Relaxed structures from a DFT study of a neutral Sb atom on Ge's site in Cl-covered Ge(110)

They can include metastable forms and reference structures, such as a clean host or a free molecule. Learned potentials proposed many of the starting structures, and made any amorphous part.

A slab (Cl12Ge107H12Sb, net moment 1 μB), relaxed in r2SCAN+rVV10 with the first 24 atoms held:
132
Lattice="12.0007 0 0 0 11.3144 0 0 0 32.5" pbc="T T F"
H 0 0.889 6
H 4 0.889 6
H 8.001 0.889 6
H 2 3.354 6
H 6 3.354 6
H 10.001 3.354 6
H 0 6.546 6
H 4 6.546 6
H 8.001 6.546 6
H 2 9.011 6
H 6 9.011 6
H 10.001 9.011 6
Ge 0 0 7.257
Ge 4 0 7.257
Ge 8.001 0 7.257
Ge 2 4.243 7.257
Ge 6 4.243 7.257
Ge 10.001 4.243 7.257
Ge 0 5.657 7.257
Ge 4 5.657 7.257
Ge 8.001 5.657 7.257
Ge 2 9.9 7.257
Ge 6 9.9 7.257
Ge 10.001 9.9 7.257
Ge -0.001 1.415 9.24
Ge 4 1.415 9.24
Ge 8.001 1.415 9.24
Ge 2 2.826 9.235
Ge 6.001 2.826 9.235
Ge 10.001 2.827 9.235
Ge 0 7.072 9.24
Ge 4 7.074 9.235
Ge 8 7.072 9.24
Ge 2 8.485 9.235
Ge 6.001 8.484 9.235
Ge 10.001 8.484 9.235
Ge -0.001 0.001 11.238
Ge 4 0.001 11.238
Ge 8.001 0.001 11.238
Ge 2 4.241 11.226
Ge 6.001 4.241 11.226
Ge 10.001 4.242 11.226
Ge 0 5.656 11.236
Ge 4 5.655 11.225
Ge 8 5.656 11.236
Ge 2 9.901 11.226
Ge 6.001 9.901 11.226
Ge 10.001 9.899 11.226
Ge 4 1.414 13.242
Ge 8.002 1.414 13.242
Ge 11.999 1.414 13.242
Ge 1.999 2.829 13.223
Ge 6.002 2.829 13.223
Ge 10.001 2.83 13.222
Ge 0 7.069 13.239
Ge 4 7.071 13.22
Ge 8 7.069 13.239
Ge 2 8.485 13.218
Ge 6.001 8.485 13.218
Ge 10.001 8.483 13.219
Ge 1.998 4.245 15.217
Ge 6.003 4.245 15.217
Ge 10.001 4.245 15.216
Ge 4 5.656 15.218
Ge 8.003 5.661 15.249
Ge 11.998 5.661 15.249
Ge 1.997 9.9 15.211
Ge 6.003 9.9 15.211
Ge 10.001 9.896 15.213
Ge 4 11.31 15.246
Ge 8.003 11.312 15.246
Ge 11.998 11.312 15.246
Ge 1.995 2.817 17.2
Ge 6.005 2.817 17.2
Ge 10.001 2.825 17.203
Ge 4 7.08 17.211
Ge 1.996 8.486 17.202
Ge 6.005 8.486 17.202
Ge 10.001 8.498 17.215
Ge 4 1.411 17.254
Ge 8.004 1.409 17.258
Ge 11.997 1.409 17.258
Ge 8.006 7.071 17.264
Ge 11.995 7.071 17.264
Ge 1.997 4.239 19.179
Ge 6.003 4.238 19.179
Ge 10.001 4.226 19.196
Ge 4 5.631 19.189
Ge 1.995 9.912 19.182
Ge 6.005 9.912 19.182
Ge 10.001 9.93 19.197
Ge 0.01 0.021 19.294
Ge 7.99 0.021 19.294
Ge 8.005 5.644 19.274
Ge 11.996 5.644 19.274
Ge 4 11.313 19.271
Ge 2.018 8.437 21.111
Ge 5.982 8.437 21.111
Ge 10.001 8.458 21.125
Ge 10.001 2.785 21.16
Ge 2.036 2.854 21.178
Ge 5.964 2.854 21.178
Ge 4 7.028 21.192
Ge 0.034 1.442 21.331
Ge 4 1.425 21.289
Ge 7.967 1.442 21.331
Ge 0 7.076 21.282
Ge 8.001 7.076 21.282
Ge 10.001 4.231 23.083
Ge 2.037 4.284 23.146
Ge 5.964 4.284 23.146
Ge 2.022 9.855 23.066
Ge 5.978 9.855 23.066
Ge 10.001 9.89 23.058
Ge 8.003 5.567 23.244
Ge 11.999 5.567 23.244
Ge 4 11.223 23.238
Ge 0.016 11.197 23.267
Ge 7.984 11.197 23.267
Sb 4 5.925 23.771
Cl 1.873 2.895 24.775
Cl 6.127 2.895 24.775
Cl 10.001 2.935 24.795
Cl 2.109 8.565 24.805
Cl 5.891 8.565 24.805
Cl 10.001 8.602 24.774
Cl 4 0.448 25.321
Cl 0.005 6.099 25.336
Cl 7.995 6.099 25.336
Cl 8.006 0.343 25.371
Cl 11.995 0.343 25.371
Cl 4 5.619 26.161

A slab (Cl12Ge107H12Sb, net moment 1 μB), relaxed in r2SCAN+rVV10 with the first 24 atoms held:
132
Lattice="12.0007 0 0 0 11.3144 0 0 0 32.5" pbc="T T F"
H 0 0.889 6
H 4 0.889 6
H 8.001 0.889 6
H 2 3.354 6
H 6 3.354 6
H 10.001 3.354 6
H 0 6.546 6
H 4 6.546 6
H 8.001 6.546 6
H 2 9.011 6
H 6 9.011 6
H 10.001 9.011 6
Ge 0 0 7.257
Ge 4 0 7.257
Ge 8.001 0 7.257
Ge 2 4.243 7.257
Ge 6 4.243 7.257
Ge 10.001 4.243 7.257
Ge 0 5.657 7.257
Ge 4 5.657 7.257
Ge 8.001 5.657 7.257
Ge 2 9.9 7.257
Ge 6 9.9 7.257
Ge 10.001 9.9 7.257
Ge -0.001 1.414 9.241
Ge 4 1.415 9.241
Ge 8.002 1.414 9.241
Ge 1.999 2.825 9.235
Ge 6.001 2.825 9.235
Ge 10.001 2.827 9.235
Ge 0 7.072 9.241
Ge 4 7.074 9.232
Ge 8 7.072 9.241
Ge 1.999 8.485 9.235
Ge 6.001 8.485 9.235
Ge 10.001 8.484 9.235
Ge 4 0.002 11.239
Ge 8.002 0.001 11.239
Ge 11.999 0.001 11.239
Ge 2 4.24 11.227
Ge 6.001 4.24 11.227
Ge 10.001 4.243 11.227
Ge 0.001 5.656 11.237
Ge 4 5.654 11.218
Ge 8 5.656 11.237
Ge 1.999 9.902 11.225
Ge 6.002 9.902 11.225
Ge 10.001 9.899 11.227
Ge 4 1.415 13.244
Ge 8.003 1.414 13.243
Ge 11.998 1.414 13.243
Ge 1.998 2.829 13.226
Ge 6.003 2.829 13.226
Ge 10.001 2.832 13.223
Ge 0 7.068 13.241
Ge 4 7.071 13.208
Ge 8 7.068 13.241
Ge 1.999 8.484 13.215
Ge 6.002 8.484 13.216
Ge 10.001 8.481 13.219
Ge 1.996 4.243 15.222
Ge 6.004 4.243 15.222
Ge 10.001 4.242 15.221
Ge 4 5.654 15.199
Ge 1.994 9.903 15.207
Ge 6.006 9.903 15.207
Ge 10.001 9.893 15.213
Ge 4 11.31 15.248
Ge 8.007 11.312 15.248
Ge 11.995 11.312 15.248
Ge 8.004 5.662 15.253
Ge 11.997 5.662 15.253
Ge 1.991 2.812 17.207
Ge 6.009 2.812 17.207
Ge 10.001 2.824 17.211
Ge 4 7.095 17.171
Ge 1.989 8.488 17.193
Ge 6.012 8.488 17.194
Ge 10.001 8.502 17.219
Ge 4 1.41 17.257
Ge 8.006 1.404 17.265
Ge 11.995 1.404 17.265
Ge 8.009 7.069 17.271
Ge 11.992 7.069 17.271
Ge 4 5.611 19.1
Ge 1.993 4.225 19.192
Ge 6.007 4.225 19.192
Ge 10.001 4.222 19.207
Ge 2 9.919 19.169
Ge 6 9.919 19.17
Ge 10.001 9.934 19.202
Ge 0.012 0.027 19.313
Ge 4 0.011 19.284
Ge 7.989 0.027 19.313
Ge 8.003 5.642 19.284
Ge 11.998 5.642 19.284
Ge 1.946 8.482 21.12
Ge 6.054 8.482 21.121
Ge 10.001 8.455 21.123
Ge 10.001 2.784 21.175
Ge 2.042 2.886 21.23
Ge 5.959 2.886 21.23
Ge 4 1.441 21.301
Ge 8.02 7.057 21.308
Ge 11.981 7.058 21.308
Ge 0.044 1.452 21.358
Ge 7.956 1.452 21.358
Sb 4 6.882 21.404
Ge 10.001 4.235 23.097
Ge 2.018 9.862 23.098
Ge 5.983 9.862 23.098
Ge 10.001 9.884 23.056
Ge 2.093 4.297 23.233
Ge 5.908 4.297 23.233
Ge 4 11.226 23.242
Ge 0.022 5.551 23.28
Ge 7.978 5.551 23.28
Ge 0.008 11.198 23.301
Ge 7.993 11.199 23.301
Ge 4 5.661 24.027
Cl 10 8.568 24.749
Cl 1.74 2.823 24.771
Cl 6.26 2.822 24.771
Cl 10.001 2.899 24.782
Cl 2.152 8.483 24.757
Cl 5.85 8.485 24.759
Cl 4 0.469 25.321
Cl 8.05 0.281 25.42
Cl 11.952 0.281 25.42
Cl 8.02 6.089 25.371
Cl 11.981 6.09 25.371
Cl 4.001 5.559 26.207

A slab (Cl12Ge107H12Sb, net moment 0.9 μB), relaxed in r2SCAN+rVV10 with the first 24 atoms held:
132
Lattice="12.0007 0 0 0 11.3144 0 0 0 32.5" pbc="T T F"
H 0 0.889 6
H 4 0.889 6
H 8.001 0.889 6
H 2 3.354 6
H 6 3.354 6
H 10.001 3.354 6
H 0 6.546 6
H 4 6.546 6
H 8.001 6.546 6
H 2 9.011 6
H 6 9.011 6
H 10.001 9.011 6
Ge 0 0 7.257
Ge 4 0 7.257
Ge 8.001 0 7.257
Ge 2 4.243 7.257
Ge 6 4.243 7.257
Ge 10.001 4.243 7.257
Ge 0 5.657 7.257
Ge 4 5.657 7.257
Ge 8.001 5.657 7.257
Ge 2 9.9 7.257
Ge 6 9.9 7.257
Ge 10.001 9.9 7.257
Ge -0.001 1.414 9.241
Ge 4 1.413 9.242
Ge 8.001 1.414 9.241
Ge 1.999 2.826 9.237
Ge 6.001 2.826 9.237
Ge 10.001 2.827 9.237
Ge 0 7.073 9.241
Ge 4 7.074 9.235
Ge 8 7.073 9.241
Ge 2 8.486 9.237
Ge 6.001 8.486 9.237
Ge 10.001 8.485 9.238
Ge 4 0.001 11.243
Ge 8.002 0.002 11.241
Ge 11.999 0.002 11.241
Ge 2 4.241 11.229
Ge 6.001 4.241 11.229
Ge 10.001 4.245 11.229
Ge 0.001 5.658 11.239
Ge 4 5.656 11.226
Ge 7.999 5.658 11.239
Ge 1.999 9.9 11.232
Ge 6.001 9.9 11.232
Ge 10.001 9.898 11.233
Ge 8.006 1.416 13.246
Ge 11.995 1.416 13.246
Ge 1.998 2.829 13.229
Ge 6.002 2.829 13.229
Ge 10 2.837 13.228
Ge -0.001 7.066 13.248
Ge 4 7.071 13.225
Ge 8.001 7.066 13.248
Ge 1.997 8.485 13.23
Ge 6.003 8.485 13.23
Ge 10 8.482 13.23
Ge 4 1.414 13.251
Ge 1.99 4.241 15.229
Ge 6.01 4.241 15.229
Ge 10 4.235 15.237
Ge 4 5.644 15.222
Ge 1.991 9.911 15.22
Ge 6.009 9.911 15.22
Ge 10 9.888 15.23
Ge 4 0.002 15.262
Ge 8.013 0.004 15.256
Ge 11.988 0.004 15.256
Ge 8.006 5.661 15.265
Ge 11.995 5.661 15.265
Ge 1.991 2.799 17.205
Ge 6.008 2.799 17.205
Ge 10 2.826 17.236
Ge 4 7.157 17.153
Ge 1.968 8.516 17.222
Ge 6.031 8.516 17.223
Ge 10 8.492 17.238
Ge 4 1.397 17.292
Ge 8.012 1.39 17.29
Ge 11.988 1.389 17.29
Ge 8.006 7.064 17.286
Ge 11.995 7.064 17.286
Ge 1.869 4.142 19.233
Ge 6.13 4.142 19.233
Ge 10 4.229 19.235
Ge 2.004 9.902 19.232
Ge 5.996 9.902 19.232
Ge 10 9.897 19.235
Ge 4 0 19.327
Ge 8.03 5.674 19.331
Ge 11.971 5.674 19.331
Ge 8.001 11.312 19.336
Ge 11.999 11.312 19.336
Sb 4 5.676 19.361
Ge 1.99 2.785 21.236
Ge 6.009 2.785 21.235
Ge 10 2.801 21.203
Ge 1.971 8.5 21.217
Ge 6.029 8.5 21.217
Ge 10 8.473 21.204
Ge 4 1.41 21.361
Ge 8.011 1.398 21.387
Ge 11.99 1.398 21.387
Ge 8.004 7.077 21.374
Ge 11.996 7.077 21.373
Ge 4 7.184 21.566
Ge 10.001 4.233 23.141
Ge 1.993 4.247 23.157
Ge 6.007 4.247 23.157
Ge 1.988 9.917 23.164
Ge 6.013 9.918 23.164
Ge 10 9.881 23.164
Ge 8.008 5.575 23.348
Ge 11.993 5.575 23.348
Ge 4 11.234 23.346
Ge 4 5.564 23.45
Ge 8.018 11.234 23.387
Ge 11.983 11.233 23.387
Cl 1.968 2.903 24.835
Cl 6.032 2.903 24.834
Cl 10.002 2.918 24.839
Cl 2.045 8.544 24.82
Cl 5.957 8.545 24.82
Cl 9.999 8.554 24.852
Cl 4 0.4 25.45
Cl 8.024 0.383 25.494
Cl 11.978 0.382 25.495
Cl 0.006 6.043 25.453
Cl 7.994 6.042 25.453
Cl 4.001 5.987 25.562

A slab (Cl12Ge107H12Sb, net moment 0.7 μB), relaxed in r2SCAN+rVV10 with the first 24 atoms held:
132
Lattice="12.0007 0 0 0 11.3144 0 0 0 32.5" pbc="T T F"
H 0 0.889 6
H 4 0.889 6
H 8.001 0.889 6
H 2 3.354 6
H 6 3.354 6
H 10.001 3.354 6
H 0 6.546 6
H 4 6.546 6
H 8.001 6.546 6
H 2 9.011 6
H 6 9.011 6
H 10.001 9.011 6
Ge 0 0 7.257
Ge 4 0 7.257
Ge 8.001 0 7.257
Ge 2 4.243 7.257
Ge 6 4.243 7.257
Ge 10.001 4.243 7.257
Ge 0 5.657 7.257
Ge 4 5.657 7.257
Ge 8.001 5.657 7.257
Ge 2 9.9 7.257
Ge 6 9.9 7.257
Ge 10.001 9.9 7.257
Ge -0.001 1.413 9.242
Ge 4 1.414 9.244
Ge 8.001 1.413 9.242
Ge 1.999 2.827 9.238
Ge 6.001 2.827 9.238
Ge 10 2.828 9.239
Ge 0.001 7.072 9.241
Ge 4 7.076 9.232
Ge 8 7.072 9.241
Ge 1.999 8.486 9.237
Ge 6.001 8.486 9.237
Ge 10.001 8.483 9.236
Ge 4 0 11.245
Ge 1.998 4.242 11.233
Ge 6.003 4.242 11.233
Ge 10 4.246 11.231
Ge 0 5.662 11.242
Ge 4 5.656 11.221
Ge 8.001 5.662 11.242
Ge 1.998 9.9 11.232
Ge 6.002 9.9 11.232
Ge 10.001 9.892 11.231
Ge 8.006 11.313 11.241
Ge 11.995 11.313 11.241
Ge 8.013 1.412 13.245
Ge 11.988 1.412 13.245
Ge 1.991 2.819 13.226
Ge 6.009 2.819 13.226
Ge 10 2.843 13.233
Ge 4 7.084 13.212
Ge 1.99 8.487 13.233
Ge 6.01 8.487 13.233
Ge 10 8.493 13.241
Ge 4 1.412 13.253
Ge 8.006 7.067 13.254
Ge 11.995 7.067 13.254
Ge 4 5.568 15.137
Ge 1.968 4.209 15.236
Ge 6.032 4.209 15.236
Ge 10.001 4.235 15.247
Ge 1.99 9.929 15.212
Ge 6.011 9.929 15.213
Ge 10 9.899 15.245
Ge 4 0.016 15.277
Ge 8.014 0.023 15.271
Ge 11.987 0.023 15.271
Ge 8.006 5.663 15.271
Ge 11.995 5.664 15.272
Ge 1.865 8.591 17.247
Ge 6.136 8.591 17.247
Ge 4 1.408 17.306
Ge 8.003 1.409 17.311
Ge 11.998 1.409 17.311
Ge 2.002 2.824 17.253
Ge 5.998 2.824 17.253
Ge 10 2.831 17.251
Ge 8.03 7.048 17.31
Ge 11.97 7.048 17.309
Sb 4 7.058 17.321
Ge 10 8.499 17.251
Ge 10 4.234 19.248
Ge 4 0.011 19.34
Ge 1.97 4.21 19.265
Ge 6.031 4.21 19.265
Ge 1.99 9.927 19.277
Ge 6.01 9.927 19.277
Ge 10.001 9.901 19.25
Ge 8.014 0.018 19.356
Ge 11.988 0.018 19.356
Ge 8.006 5.656 19.352
Ge 11.995 5.656 19.352
Ge 4 5.553 19.512
Ge 1.991 2.799 21.237
Ge 6.009 2.799 21.237
Ge 10.001 2.82 21.225
Ge 1.991 8.459 21.215
Ge 6.009 8.459 21.215
Ge 10.001 8.468 21.211
Ge 4 1.422 21.374
Ge 8.012 1.419 21.397
Ge 11.989 1.419 21.397
Ge 4 7.091 21.449
Ge 8.007 7.073 21.379
Ge 11.994 7.073 21.379
Ge 2.002 4.245 23.17
Ge 5.999 4.245 23.17
Ge 10.001 4.248 23.163
Ge 1.998 9.897 23.151
Ge 6.003 9.897 23.151
Ge 10.001 9.886 23.161
Ge 4 11.227 23.338
Ge 0.001 5.577 23.36
Ge 4 5.579 23.417
Ge 8 5.577 23.36
Ge 8.007 11.223 23.364
Ge 11.995 11.223 23.363
Cl 2.027 8.57 24.841
Cl 5.975 8.57 24.84
Cl 1.981 2.928 24.866
Cl 6.021 2.928 24.866
Cl 10.001 2.926 24.856
Cl 10.001 8.572 24.859
Cl 4.001 0.402 25.437
Cl 8.004 0.384 25.466
Cl 11.999 0.384 25.466
Cl 4.001 6.027 25.525
Cl 0.008 6.06 25.461
Cl 7.994 6.059 25.461

A slab (Cl12Ge107H12Sb), relaxed in r2SCAN+rVV10 with the first 24 atoms held:
132
Lattice="12.0007 0 0 0 11.3144 0 0 0 32.5" pbc="T T F"
H 0 0.889 6
H 4 0.889 6
H 8.001 0.889 6
H 2 3.354 6
H 6 3.354 6
H 10.001 3.354 6
H 0 6.546 6
H 4 6.546 6
H 8.001 6.546 6
H 2 9.011 6
H 6 9.011 6
H 10.001 9.011 6
Ge 0 0 7.257
Ge 4 0 7.257
Ge 8.001 0 7.257
Ge 2 4.243 7.257
Ge 6 4.243 7.257
Ge 10.001 4.243 7.257
Ge 0 5.657 7.257
Ge 4 5.657 7.257
Ge 8.001 5.657 7.257
Ge 2 9.9 7.257
Ge 6 9.9 7.257
Ge 10.001 9.9 7.257
Ge 4 1.413 9.246
Ge 8.012 1.414 9.24
Ge 11.99 1.414 9.24
Ge 1.992 2.817 9.232
Ge 6.008 2.817 9.232
Ge 10.001 2.839 9.241
Ge 4 7.09 9.221
Ge 8.007 7.068 9.246
Ge 11.994 7.068 9.246
Ge 1.988 8.487 9.243
Ge 6.012 8.487 9.243
Ge 10.001 8.492 9.245
Ge 4 5.564 11.129
Ge 1.967 4.208 11.241
Ge 6.034 4.208 11.241
Ge 1.988 9.93 11.22
Ge 6.012 9.93 11.22
Ge 10.001 9.897 11.249
Ge 4 0.016 11.26
Ge 8.016 0.023 11.253
Ge 11.986 0.023 11.253
Ge 10.001 4.234 11.251
Ge 8.006 5.664 11.253
Ge 11.995 5.664 11.253
Ge 4 1.409 13.28
Ge 8.006 1.41 13.282
Ge 11.996 1.41 13.282
Ge 2 2.824 13.263
Ge 6.001 2.824 13.263
Ge 10.001 2.836 13.263
Ge 8.031 7.049 13.281
Ge 11.97 7.048 13.281
Sb 4 7.065 13.29
Ge 10.001 8.501 13.263
Ge 1.862 8.596 13.262
Ge 6.139 8.596 13.262
Ge 4 0.016 15.305
Ge 8.015 0.023 15.315
Ge 11.986 0.023 15.316
Ge 1.967 4.206 15.287
Ge 6.034 4.206 15.287
Ge 10.001 4.235 15.274
Ge 8.006 5.663 15.314
Ge 11.996 5.663 15.314
Ge 1.989 9.928 15.306
Ge 6.012 9.928 15.306
Ge 10.001 9.898 15.275
Ge 4 5.556 15.459
Ge 4 1.409 17.336
Ge 8.014 1.409 17.348
Ge 11.988 1.408 17.348
Ge 1.991 2.814 17.293
Ge 6.01 2.814 17.293
Ge 10.001 2.84 17.283
Ge 8.007 7.065 17.336
Ge 11.995 7.065 17.336
Ge 1.99 8.483 17.281
Ge 6.01 8.483 17.281
Ge 10.001 8.49 17.275
Ge 4 7.081 17.383
Ge 1.998 4.245 19.27
Ge 6.002 4.245 19.271
Ge 10.001 4.248 19.27
Ge 1.999 9.9 19.27
Ge 6.002 9.9 19.27
Ge 10.001 9.893 19.273
Ge 0 5.657 19.364
Ge 4 5.652 19.392
Ge 8.001 5.657 19.364
Ge 4 11.309 19.358
Ge 8.005 11.306 19.367
Ge 11.996 11.306 19.366
Ge 2 2.808 21.229
Ge 6.001 2.808 21.23
Ge 10.001 2.806 21.226
Ge 2 8.465 21.231
Ge 6.001 8.465 21.231
Ge 10.001 8.461 21.233
Ge 0 1.421 21.385
Ge 4 1.422 21.379
Ge 8.001 1.421 21.386
Ge 0.001 7.079 21.386
Ge 4 7.082 21.408
Ge 8 7.079 21.386
Ge 2.003 4.242 23.168
Ge 5.999 4.243 23.168
Ge 10.001 4.242 23.162
Ge 2 9.904 23.165
Ge 6.001 9.904 23.165
Ge 10.001 9.901 23.166
Ge 4.001 11.235 23.35
Ge 0.001 5.573 23.351
Ge 4.001 5.577 23.373
Ge 8 5.573 23.351
Ge -0.001 11.235 23.357
Ge 8.002 11.235 23.358
Cl 1.994 2.948 24.88
Cl 6.009 2.949 24.88
Cl 10.001 2.949 24.875
Cl 2.01 8.606 24.874
Cl 5.992 8.605 24.874
Cl 10.001 8.612 24.882
Cl 4.001 0.414 25.447
Cl 0 6.071 25.447
Cl 8.002 6.073 25.446
Cl -0.001 0.413 25.455
Cl 8.003 0.411 25.455
Cl 4.001 6.064 25.471

A slab (Cl11Ge107H12Sb), relaxed in r2SCAN+rVV10 with the first 24 atoms held:
131
Lattice="12.0007 0 0 0 11.3144 0 0 0 32.5" pbc="T T F"
H 0 0.889 6
H 4 0.889 6
H 8.001 0.889 6
H 2 3.354 6
H 6 3.354 6
H 10.001 3.354 6
H 0 6.546 6
H 4 6.546 6
H 8.001 6.546 6
H 2 9.011 6
H 6 9.011 6
H 10.001 9.011 6
Ge 0 0 7.257
Ge 4 0 7.257
Ge 8.001 0 7.257
Ge 2 4.243 7.257
Ge 6 4.243 7.257
Ge 10.001 4.243 7.257
Ge 0 5.657 7.257
Ge 4 5.657 7.257
Ge 8.001 5.657 7.257
Ge 2 9.9 7.257
Ge 6 9.9 7.257
Ge 10.001 9.9 7.257
Ge 0 1.415 9.24
Ge 4 1.415 9.24
Ge 8.001 1.415 9.24
Ge 2 2.827 9.235
Ge 6.001 2.827 9.235
Ge 10.001 2.827 9.235
Ge 0 7.072 9.24
Ge 4 7.073 9.238
Ge 8 7.072 9.24
Ge 2 8.485 9.235
Ge 6 8.485 9.235
Ge 10.001 8.484 9.236
Ge -0.001 0.001 11.236
Ge 4 0.002 11.237
Ge 8.001 0.001 11.236
Ge 2 4.242 11.226
Ge 6.001 4.242 11.226
Ge 10.001 4.243 11.226
Ge 0 5.657 11.236
Ge 4 5.657 11.231
Ge 8 5.657 11.236
Ge 2 9.901 11.226
Ge 6.001 9.901 11.226
Ge 10 9.9 11.228
Ge -0.001 1.415 13.239
Ge 4 1.416 13.24
Ge 8.001 1.415 13.239
Ge 1.999 2.83 13.223
Ge 6.001 2.83 13.223
Ge 10.001 2.831 13.222
Ge 0 7.071 13.237
Ge 4 7.071 13.229
Ge 8 7.071 13.238
Ge 2 8.486 13.219
Ge 6 8.486 13.219
Ge 10.001 8.485 13.222
Ge 4 0 15.244
Ge 11.999 -0.001 15.243
Ge 1.999 4.246 15.217
Ge 6.002 4.246 15.217
Ge 10.001 4.245 15.216
Ge 4 5.659 15.231
Ge 8.002 5.661 15.245
Ge 11.999 5.662 15.245
Ge 1.999 9.901 15.213
Ge 6.001 9.901 15.213
Ge 10.001 9.899 15.217
Ge 8.002 11.313 15.243
Ge 1.996 2.824 17.204
Ge 6.004 2.824 17.204
Ge 10 2.827 17.204
Ge 4 7.075 17.233
Ge 1.997 8.486 17.203
Ge 6.003 8.486 17.203
Ge 10 8.496 17.218
Ge 4 1.415 17.253
Ge 8.002 1.412 17.251
Ge 11.999 1.413 17.252
Ge 8.004 7.073 17.257
Ge 11.997 7.073 17.257
Ge 1.997 4.241 19.186
Ge 6.003 4.241 19.187
Ge 10.001 4.236 19.192
Ge 4 5.638 19.22
Ge 1.996 9.908 19.186
Ge 6.004 9.908 19.185
Ge 10.001 9.924 19.204
Ge 0.008 0.014 19.278
Ge 7.993 0.014 19.278
Ge 8.004 5.651 19.266
Ge 11.997 5.651 19.266
Ge 4 11.312 19.265
Ge 2.011 8.443 21.122
Ge 5.989 8.443 21.122
Ge 2.027 2.842 21.176
Ge 5.973 2.843 21.177
Ge 10 2.793 21.154
Ge 4 7.042 21.216
Ge 10.001 8.471 21.153
Ge 0.026 1.443 21.298
Ge 4 1.424 21.277
Ge 7.974 1.443 21.298
Ge 8.005 7.081 21.275
Ge 11.996 7.081 21.275
Ge 10.001 4.24 23.077
Ge 2.079 4.322 23.094
Ge 5.923 4.323 23.094
Ge 2.014 9.874 23.067
Ge 5.986 9.874 23.066
Ge 10.001 9.915 23.088
Ge 0.009 5.562 23.221
Ge 7.992 5.563 23.222
Ge 0.019 11.227 23.239
Ge 4 11.23 23.227
Ge 7.982 11.227 23.238
Sb 4.001 6.011 23.656
Cl 10 3 24.828
Cl 2.043 3.065 24.845
Cl 5.958 3.064 24.844
Cl 2.06 8.657 24.853
Cl 5.941 8.657 24.852
Cl 10 8.701 24.856
Cl 0.055 0.471 25.317
Cl 4.001 0.46 25.308
Cl 7.945 0.471 25.316
Cl 0.007 6.13 25.303
Cl 7.994 6.13 25.304
